Within r2SCAN with spin–orbit coupling, FePd<sub>6</sub>Au [P4/mmm, no. 123] is found to have an orbital moment of Fe for c-axis magnetisation of 0.066 μ_B, a μ<sub>orb</sub> of Fe (spins ∥ [110]) of 0.062 μ_B and a μ<sub>orb</sub> of Au (spins ∥ [110]) of 0.010 μ_B.
Within r2SCAN with spin–orbit coupling, Ca<sub>3</sub>Mn(SO<sub>4</sub>)<sub>2</sub>(OH)<sub>6</sub>·3H<sub>2</sub>O [P6<sub>3</sub>/mmc, no. 194] is found to have an orbital moment of Mn for c-axis magnetisation of -0.012 μ_B.
Within r2SCAN with spin–orbit coupling, MnRh<sub>4</sub>Ge<sub>2</sub> [R-3m, no. 166] is found to have an orbital moment of Mn for c-axis magnetisation of 0.022 μ_B and a m<sub>orb</sub>(Mn) for M ∥ a of 0.024 μ_B.
MnCuAl [P4/nmm, no. 129] was studied in r2SCAN with spin–orbit coupling, where its orbital moment of Mn for c-axis magnetisation equals 0.016 μ_B and its m<sub>orb</sub>(Mn) for M ∥ a equals 0.011 μ_B.
Fe<sub>4</sub>Co<sub>4</sub>Ni<sub>5</sub> [I4/m, no. 87] was studied in r2SCAN with spin–orbit coupling, where its orbital moment of Fe for c-axis magnetisation equals 0.056 μ_B and its m<sub>orb</sub>(Fe) for M ∥ a equals 0.053 μ_B.
Within r2SCAN with spin–orbit coupling, Ti<sub>6</sub>FeRh [I4/mmm, no. 139] is found to have an orbital moment of Fe for c-axis magnetisation of 0.025 μ_B, an orbital moment of Rh for c-axis magnetisation of 0.015 μ_B, a m<sub>orb</sub>(Fe) for M ∥ a of 0.025 μ_B and a m<sub>orb</sub>(Rh) for M ∥ a of 0.017 μ_B.
Within r2SCAN with spin–orbit coupling, TlGdMo<sub>2</sub>O<sub>8</sub> [P-3m1, no. 164] is found to have an orbital moment of Gd for c-axis magnetisation of 0.015 μ_B and a m<sub>orb</sub>(Gd) for M ∥ a of 0.016 μ_B.
Within r2SCAN with spin–orbit coupling, LiSrMoF<sub>6</sub> [P312, no. 149] is found to have an orbital moment of Mo for c-axis magnetisation of -0.071 μ_B and a μ<sub>orb</sub> of Mo (spins ∥ [1 −1 0]) of -0.066 μ_B.